Formula	Case	Functional	Remark	Result
amorphous indium-gallium oxide (3:1 In:Ga)	Ga atom (bonded to 4 O; to 5 O without the defect; 3.23 Å from the defect) at an O vacancy (charge 0; the missing O was bonded to 4 In; nearest metals In at 1.9 Å, In at 2.1 Å, In at 2.3 Å, In at 3.0 Å and Ga at 3.2 Å)	DFT-r2SCAN	such values missed their lab check; a learned potential made the glass; it may ionize in a larger cell; the sign means little, as η is near 1	⁷¹Ga C_Q 13.6 MHz; asymmetry parameter η of the electric field gradient tensor 0.97
InGaZnO4 (amorphous, quench rate = 270 K/ps)	Ga atom (bonded to 4 O at 1.83 to 1.90 Å), defect-free, melt-quenched sample 4	HSE06 on r²SCAN geometries	such values missed their lab check; a learned potential made the glass	⁷¹Ga C_Q 12.4 MHz
Ga2O3 in the amorphous phase	Ga atom (bonded to 5 O; to 4 O without the defect; 2.93 Å from the defect) at interstitial H (charge -1; as a hydroxyl; nearest metals Ga at 2.3 Å, Ga at 2.5 Å, Ga at 2.6 Å, Ga at 2.9 Å and Ga at 3.2 Å)	DFT-r2SCAN	such values missed their lab check; a learned potential made the glass; metals trap two of the electrons, and in HSE06 such forms are almost never as stable as charge +1; includes a lasting rearrangement of the glass	⁷¹Ga C_Q 11.8 MHz; asymmetry parameter η of the electric field gradient tensor 0.83
amorphous In-Ga-Zn oxide (In:Ga:Zn = 1:3:6)	Ga atom (bonded to 4 O; 3.82 Å from the defect) at interstitial H (charge +1; as a hydroxyl; nearest metals Zn at 2.4 Å, Zn at 2.5 Å, Zn at 2.5 Å, Zn at 2.6 Å and Ga at 2.8 Å)	DFT-r2SCAN	such values missed their lab check; a learned potential made the glass	⁷¹Ga C_Q 13.4 MHz; asymmetry parameter η of the electric field gradient tensor 0.53